Simulation summary

| Formula | System | Theory | Result |
|---|---|---|---|
| substitutionally Bi-doped Σ5 (310)[001] symmetric tilt GB in fcc Cu | boundary area 0.20 nm² per bismuth atom, laterally clamped tension normal to the boundary at 0 K, bicrystal with 40 sites, least width 3.6 Å, boundary spacing 12 Å, clean bicrystal length as gauge length, tension counted positive | DFT-PBEsol | normal stress at 18% strain 13.4 GPa; normal stress at 18.75% strain 12.2 GPa; normal stress at 19.5% strain 12.2 GPa |
| interstitial B at the Σ9 (114)[1-10] symmetric tilt grain boundary in bcc Mo | one B atom per 0.21 nm² of boundary, pulled along its normal at 0 K with the lateral lattice held, 36-site bicrystal 4.5 Å across at its narrowest with boundaries 14 Å apart, strain counted from the clean bicrystal's length, tension positive | DFT-PBEsol | normal stress at 0% strain -6.1 GPa; normal stress at 3% strain 6.7 GPa; normal stress at 6% strain 17.2 GPa; normal stress at 9% strain 25.3 GPa; normal stress at 12% strain 31.5 GPa; normal stress at 15% strain 35.9 GPa |
| Σ7 (321)[-111] symmetric tilt grain boundary in bcc W | 0 K tensile test normal to the GB at fixed cross section, bicrystal model with 60 sites, 5.5 Å smallest width and 13 Å GB spacing, plane waves up to 450 eV, elongation relative to the clean bicrystal, tension positive | RPBE | normal stress at 0% strain -0.4 GPa; normal stress at 3% strain 10.8 GPa; normal stress at 6% strain 19.8 GPa; normal stress at 9% strain 26.5 GPa; normal stress at 10.5% strain 28.9 GPa |
| Hg substituting for Al at the Σ7 (321)[-111] symmetric tilt grain boundary in fcc Al | one Hg atom per 0.30 nm² of boundary, pulled along its normal at 0 K with the lateral lattice held, 52-site bicrystal 4.9 Å across at its narrowest with boundaries 14 Å apart, strain counted from the clean bicrystal's length, tension positive | DFT-PBEsol | normal stress at 0% strain -0.9 GPa; normal stress at 3% strain 2.0 GPa; normal stress at 6% strain 4.2 GPa; normal stress at 9% strain 5.7 GPa; normal stress at 12% strain 6.9 GPa; normal stress at 15% strain 7.8 GPa |